When LiCoN in Pmn2$_1$ (+3% biaxial strain in the (010) plane) is calculated with r²SCAN, the reflectance at 589 nm is 55.92 %, the refractive index at 589 nm is 3.195, the extinction coefficient at 589 nm is 3.376, the refractive index at 193 nm is 1.682 and the extinction coefficient at 193 nm is 1.558.
We ran PBEsol on In$_3$AlP$_2$Sb$_2$ in P3m1 (+1% biaxial strain in the (10-10) plane) and found that its reflectance at 589 nm is 41.35 %, its refractive index at 589 nm is 4.370, its extinction coefficient at 589 nm is 0.984, its refractive index at 193 nm is 0.876 and its extinction coefficient at 193 nm is 2.299.
When CoPt$_2$Ni$_3$Si$_6$ in P4mm (+1% uniaxial strain along [110], other dimensions held) is calculated with PBEsol, the reflectance at 589 nm is 50.45 %, the refractive index at 589 nm is 3.532, the extinction coefficient at 589 nm is 2.824, the refractive index at 193 nm is 1.843 and the extinction coefficient at 193 nm is 2.514.
We ran PBEsol on CuScSnSe$_4$ in Imma and found that its reflectance at 589 nm is 36.63 %, its refractive index at 589 nm is 3.401, its extinction coefficient at 589 nm is 1.449, its refractive index at 193 nm is 1.549 and its extinction coefficient at 193 nm is 1.995.
When P2S3 in Pnma is calculated with MGGAC (remark: doubtful), the reflectance at 589 nm is 37.87 %, the refractive index at 589 nm is 4.149 and the extinction coefficient at 589 nm is 0.445.
We ran PBEsol on Ta3Ti5 in R32 (on the lattice of Ta3W5) and found that its reflectance at 589 nm is 63.38 %, its refractive index at 589 nm is 2.992, its extinction coefficient at 589 nm is 4.093, its refractive index at 193 nm is 0.977 and its extinction coefficient at 193 nm is 2.563.
We ran PBEsol on K$_2$HgF$_6$ in Fm$\bar{3}$m and found that its reflectance at 589 nm is 10.06 %, its refractive index at 589 nm is 1.208, its extinction coefficient at 589 nm is 0.705, its refractive index at 193 nm is 1.586 and its extinction coefficient at 193 nm is 0.232.
When Hf$_2$RhHg$_3$ in P4mm is calculated with OFR2, the reflectance at 589 nm is 51.95 %, the refractive index at 589 nm is 3.438, the extinction coefficient at 589 nm is 2.988, the refractive index at 193 nm is 1.138 and the extinction coefficient at 193 nm is 1.964.